According to DFT (r2SCAN), a neutral niobium vacancy (site 2 of 3) in Nb3WVC5 (niobium tungsten vanadium carbide) (space group R3m) (40-atom simulation cell) has an electronic density of states near the Fermi level (within about 0.4 eV) of 0.389 states/eV per atom.

According to DFT (r2SCAN), ordered La2CoSi0.5Ge1.5 (space group Cm) has an electronic density of states near the Fermi level (within about 0.4 eV) of 0.751 states/eV per atom and a mixing energy relative to La2CoGe2 and La2CoSi2 in the C2/m structure of -8.321 meV/atom.

According to r²SCAN+SOC, W substituting for Nb in TiNbCo6 (space group P-6m2) (1 in 6) has an electronic density of states near the Fermi level (within about 0.4 eV) of 1.023 states/eV per atom.

At the rMS-RPBEl level, HfZr2NbN4 (hafnium zirconium niobium nitride) (space group I-4m2) shows an electronic density of states near the Fermi level (within about 0.4 eV) of 0.385 states/eV per atom.

At the DFT-PBEsol level, a gallium dopant on a tin site in Pd2AuSn intermetallic (space group P4/mmm) (1 out of 8) shows an electronic density of states near the Fermi level (within about 0.4 eV) of 0.469 states/eV per atom.

According to WC, an aluminum dopant on a gallium site (5-fold site) in LaZnGa3 intermetallic (space group I4mm) (1 out of 15) has an electronic density of states near the Fermi level (within about 0.4 eV) of 0.273 states/eV per atom.

According to hybrid DFT (HSE06), LaPtNiAl intermetallic (space group R3m) has an electronic density of states near the Fermi level (within about 0.4 eV) of 0.466 states/eV per atom.

At the SOGGA level, a neutral germanium interstitial in CaPdRuGe2 (calcium palladium ruthenium germanide) (space group I-4m2) (25-atom simulation cell) shows an electronic density of states near the Fermi level (within about 0.4 eV) of 0.467 states/eV per atom.

At the MS0 level, NiCu5Al2 intermetallic (space group P4/mmm) shows an electronic density of states near the Fermi level (within about 0.4 eV) of 0.365 states/eV per atom.

At the hybrid DFT (HSE06) level, a silver dopant on a platinum site (next to 12 Pt) in Pt7Pd intermetallic (space group Fm-3m) (1 out of 28) shows an electronic density of states near the Fermi level (within about 0.4 eV) of 1.169 states/eV per atom.

According to hybrid DFT (HSE06), Sc2Co3Al intermetallic (space group R-3m) has an electronic density of states near the Fermi level (within about 0.4 eV) of 0.654 states/eV per atom.

According to DFT-PBEsol, a neutral copper vacancy in Ba2CuGeSi2 (space group Fmmm) (24-atom simulation cell) has an electronic density of states near the Fermi level (within about 0.4 eV) of 0.424 states/eV per atom.

According to hybrid DFT (HSE06), a tin dopant on a sulfur site (site 2 of 3) in C3Cu2S3 (space group P-1) (1 out of 12) has an electronic density of states near the Fermi level (within about 0.4 eV) of 0.138 states/eV per atom.

At the DFT (LDA) level, a silver dopant on a platinum site in CaPtP (calcium platinum phosphide) (space group P-6m2) (25% Ag-doped) shows an electronic density of states near the Fermi level (within about 0.4 eV) of 0.361 states/eV per atom.

According to DFT (r2SCAN), a neutral Ge vacancy in Ba2GeBi5 (space group I4mm) (32-atom cell) (remark: doubtful: the cells may differ in a second way, such as a distortion that only some of them made, so their differences needn't come from the stated change) has an electronic density of states near the Fermi level (within about 0.4 eV) of 0.471 states/eV per atom.

According to DFT-PBEsol, Sb substituting for Si in HfFeNiSi2 (space group I-4m2) (1 in 10) has an electronic density of states near the Fermi level (within about 0.4 eV) of 0.655 states/eV per atom.